| Formula | Symmetry | Case | Theory | Remark | Result |
|---|---|---|---|---|---|
| Li3Ag2F5 | Immm | (001) in-plane biaxial strain of -0.8% | PBEsol+D3(BJ) | - | hole mass (harmonic mean over directions) 2.215 m_e |
| Mg2ZnCdO4 | P-4m2 | -1% uniaxial strain along [110] | RPBE | - | hole mass (harmonic mean over directions) 0.733 m_e; energy relative to the unstrained cell 0.225 meV/atom; uniaxial stress, positive in tension -0.520 GPa |
| SrSi6N8 | Imm2 | -3% [001] uniaxial strain | PBEsol | doubtful | hole mass (harmonic mean over directions) 1.731 m_e |
| CdZn2Te3 | C2221 | +2.25% biaxial strain in the (100) plane | revPBE+D3 | - | hole mass (harmonic mean over directions) 0.196 m_e; energy relative to the unstrained cell 4.012 meV/atom; mean in-plane stress, positive in tension 0.880 GPa |
| LiH2OCl | Cmcm | (100) in-plane biaxial strain of -0.75% | PBE | doubtful | hole mass (harmonic mean over directions) 1.637 m_e |
| BiSbSe3 | R3m | - | r2SCAN+D4 | - | hole mass (harmonic mean over directions) 0.289 m_e |
| ordered GaSe0.5S0.5 | P-6m2 | - | rev-vdW-DF2 | - | hole mass (harmonic mean over directions) 0.273 m_e |
| ordered Al0.5In0.5N | Cm | at the lattice parameters of InGaN2 | PBE | - | hole mass (harmonic mean over directions) 0.319 m_e |
| PbSrTi2O6 | Amm2 | - | PBEsol | doubtful | hole mass (harmonic mean over directions) 1.458 m_e |
| ordered Ge0.125Si0.875 | R3m | (0001) in-plane biaxial strain of -2.25% | PBE | - | hole mass (harmonic mean over directions) 0.211 m_e |
| BaSr2Hf3O9 | P-3m1 | at the lattice parameters of BaSr2Ti3O9 | PBEsol | - | hole mass (harmonic mean over directions) 0.548 m_e |
| Ga2B2N3As | Pmm2 | pressure: 1 GPa | LDA | - | hole mass (harmonic mean over directions) 1.170 m_e |
| yttrium niobate | P-4m2 | - | PBEsol | - | hole mass (harmonic mean over directions) 1.335 m_e |
| Ag2HfWS6 | R3 | - | rev-vdW-DF2 | doubtful: the gap is so narrow that the bands may be inverted | hole mass (harmonic mean over directions) 0.753 m_e |
| Mg4NPCl2 | I-4m2 | - | r2SCAN+D3(BJ) | - | hole mass (harmonic mean over directions) 0.896 m_e |
| tetragonal SrTiO3 | I4/mcm | -3% biaxial strain in the (001) plane | AM05+U | doubtful | hole mass (harmonic mean over directions) 4.243 m_e |